{"formula": "cubic platinum dialuminide", "sg": "Fm-3m", "case": "isolated 0.79 nm thick (100) slab, 5 atomic layers, both faces Al-terminated", "xc": "PBEsol + non-self-consistent spin-orbit coupling on rescaled r2SCAN geometries", "density of states at the Fermi level [states/(eV atom)]": 0.427}
{"formula": "pristine monoclinic HfO2(001)", "case": "surface Hf atom (bonded to 5 O, and to F of the adsorbate; 0.9 Å below the adsorbate-free surface's top heavy atom; one of 2 alike) beside reacted F2 (split into 2 × F (on Hf)), coverage 0.95 per nm²", "xc": "r2SCAN on r2SCAN+rVV10 geometries", "remark": "the surface is metastable, as it has a lower form; other products may be lower", "Bader charge of Hf (ground state) [e]": 2.64, "Bader charge of Hf (with the core hole, counting its charge) [e]": 2.78}
{"formula": "N on O's site near the interface of amorphous HfO2 on amorphous InGa3Zn2O8", "case": "0.6 Å into the amorphous InGa3Zn2O8 from interface 1, at a site bonded to 1 Ga + 1 Hf + 1 Zn", "xc": "HISS", "remark": "one site in one model; a metastable level in HSE06; the glass itself may hold the carrier; includes a wider rearrangement of the stack; not converged with the cell's size; an unsure charge correction; the same calculation in HSE06 missed its lab check", "transition level above valence band of amorphous InGa3Zn2O8 (+5/+4) [eV]": 3.14}
{"formula": "Nb_Si in TaSi2(10-12) (Si-terminated, top-plane site)", "xc": "RPBE on rescaled rev-vdW-DF2 geometries", "remark": "the same calculation in rev-vdW-DF2 missed its lab check on pure metals", "substitution energy (Nb taken from solid Nb, Si returned to solid Si) [eV]": 1.70, "segregation energy (from the like site 4.2 Å deep, negative if this site is favored) [eV]": -0.10}